DFT results

formula & space group & case & method & remark & result \\
\hline
zinc-blende Ge$_{0.5}$Si$_{0.5}$ & - & W$_{Ge}$ center, modeled as ordered, q = -2 defects at 1E20/cm³, no phonon scattering by electrons or holes & r2SCAN + T-matrix and Boltzmann transport & this method missed its lab check on dopants that give free carriers; the real, disordered material conducts heat much less well & lattice thermal conductivity at 300 K (with only the defect's mass change) 48.9 W/(m K); lattice thermal conductivity at 300 K (with only the defect's force-constant change) 69.5 W/(m K) \\
3C-SiC & F-43m & Br on C's site, charge +1, no free-carrier scattering, 1e20 defects/cm³ & r2SCAN + T-matrix and Boltzmann transport & this method missed its lab check on dopants that give free carriers; the defect's scattering is probably a little low; may not be converged in the phonon mesh & lattice thermal conductivity at 300 K (free paths limited by boundaries to 20 nm) 29.1 W/(m K); lattice thermal conductivity at 300 K (free paths limited by boundaries to 100 nm) 60.9 W/(m K); lattice thermal conductivity at 300 K (free paths limited by boundaries to 1000 nm) 94.5 W/(m K) \\